DFT results

Calculations on orthorhombic TaOSe in Cmmm, No. 65 with LAK (remark: doubtful: it includes the strain energy of another functional's geometry) yield a heat of formation of -1.63 eV atom⁻¹.
With MACE-MPA-0 (machine-learned potential), we obtain for hexagonal Mn<sub>6</sub>RuPd in P-6m2, No. 187 a heat of formation of 0.01 eV atom⁻¹.
With PET-OMAD-S (machine-learned potential), we obtain for orthorhombic K<sub>6</sub>Cl<sub>5</sub>I in Cmmm, No. 65 a heat of formation of -1.89 eV atom⁻¹.
With PET-OMat-S (machine-learned potential), we obtain for monoclinic Ba<sub>3</sub>Pb<sub>3</sub>P<sub>4</sub>S<sub>16</sub> in C2/m, No. 12 a heat of formation of -0.81 eV atom⁻¹.
Calculations on tetragonal Ba<sub>2</sub>MnVSb<sub>4</sub> in I-4m2, No. 119 with DFT (PBEsol) (remark: not the ground state) yield a heat of formation of -0.45 eV atom⁻¹.
Calculations on monoclinic Y<sub>2</sub>Sc<sub>2</sub>AlN<sub>5</sub> in C2/m, No. 12 with DFT (PBE) yield a heat of formation of -1.79 eV atom⁻¹.
Calculations on rhombohedral Li<sub>3</sub>BiSe<sub>3</sub> in R3c, No. 161 with LAK yield a heat of formation of -0.99 eV atom⁻¹.
Calculations on tetragonal SrPbNb<sub>2</sub>O<sub>6</sub> in I-42m, No. 121 with r²SCAN+rVV10 (remark: doubtful: it includes the strain energy of another functional's geometry) yield a heat of formation of -2.65 eV atom⁻¹.
Calculations on monoclinic Ta<sub>3</sub>SbN<sub>4</sub>O<sub>4</sub> in Cm, No. 8 with DFT (r2SCAN) yield a heat of formation of -1.73 eV atom⁻¹.
Calculations on Mn2Pb3O8 in C2 with PBE+U yield a heat of formation of -1.50 eV atom⁻¹.
Calculations on trigonal Ge<sub>2</sub>Sc<sub>2</sub>Te<sub>5</sub> in P-3m1, No. 164 (P-3m1-type order, 0% pairs of dissimilar atoms) with PET-OMat-S (machine-learned potential) (remark: doubtful: it includes the strain energy of another functional's geometry) yield a heat of formation of -0.60 eV atom⁻¹.
Calculations on trigonal ScGaP<sub>2</sub> in P3m1, No. 156 with RPBE (remark: doubtful: it includes the strain energy of another functional's geometry) yield a heat of formation of -0.65 eV atom⁻¹.
Calculations on tetragonal RbLaAu<sub>4</sub>O<sub>8</sub> in I-4, No. 82 with PBE+D3 (remark: doubtful: it includes the strain energy of another functional's geometry) yield a heat of formation of -0.99 eV atom⁻¹.
With DFT (r2SCAN), we obtain for tetragonal HfZrO<sub>4</sub> in P-4m2, No. 115 (remark: doubtful: it includes the strain energy of another functional's geometry) a heat of formation of -3.82 eV atom⁻¹.
With PBE+U, we obtain for tetragonal KCo<sub>2</sub>Nb<sub>3</sub>O<sub>10</sub> in P4/mmm, No. 123 a heat of formation of -2.27 eV atom⁻¹.
With PBE+U, we obtain for tetragonal Na<sub>3</sub>CdNi<sub>2</sub>F<sub>9</sub> in P4/mmm, No. 123 a heat of formation of -2.52 eV atom⁻¹.
With DFT (LDA), we obtain for rhombohedral Sc<sub>3</sub>GaO<sub>6</sub> in R3, No. 146 (remark: doubtful: it includes the strain energy of another functional's geometry) a heat of formation of -3.43 eV atom⁻¹.
Calculations on hexagonal NbWSe<sub>4</sub> in P-6m2, No. 187 with rev-vdW-DF2 yield a heat of formation of -0.70 eV atom⁻¹.
Calculations on trigonal Sn<sub>2</sub>PbSi in P3m1, No. 156 with r²SCAN+rVV10 (remark: doubtful: it includes the strain energy of another functional's geometry) yield a heat of formation of 0.22 eV atom⁻¹.
Calculations on Rb2SnF6 in Fm-3m with SevenNet-0 (machine-learned potential) yield a heat of formation of -2.71 eV atom⁻¹.
Calculations on tetragonal Ba<sub>2</sub>ZrHfO<sub>6</sub> in P4/mmm, No. 123 (initial symmetry P4/mmm) with vdW-DF-cx (remark: doubtful: it includes the strain energy of another functional's geometry) yield a heat of formation of -3.73 eV atom⁻¹.
Calculations on tetragonal Cs<sub>2</sub>SnClI<sub>5</sub> in I4mm, No. 107 with PW91 yield a heat of formation of -1.44 eV atom⁻¹.
With DFT (PBEsol), we obtain for Ru2IrNi in Pmm2 a heat of formation of 0.06 eV atom⁻¹.
Calculations on trigonal Ni<sub>3</sub>SSe<sub>2</sub> in P3m1, No. 156 with AM05 (remark: doubtful: it includes the strain energy of another functional's geometry) yield a heat of formation of -0.20 eV atom⁻¹.